Calculated properties

compound & space group & system & method & remark & formation energy [eV per atom] \\
\hline
Cd2AsI & P3m1 & - & GGA-PBEsol & - & -0.25 \\
NaInW2O8 & P2/c & P2/c order with 0% unlike pairs & r²SCAN & - & -2.26 \\
NaSbTe2 & R-3m & - & GGA-PBEsol & - & -0.44 \\
SrNi2As2 & P4/nmm & - & GGA-PBEsol & - & -0.70 \\
trigonal GaIn2N3 & P3m1 & - & MS2 & doubtful: it includes the strain energy of another functional's geometry & -0.08 \\
cubic Br6Cs3Sc & Fm-3m & - & PET-OMAD-S (machine-learned potential) & - & -1.89 \\
rhombohedral BiGe2SbTe5 & R3m & - & r2SCAN+rVV10 & - & -0.11 \\
rhombohedral KNiO4V & R-3 & - & PBE+U & - & -2.10 \\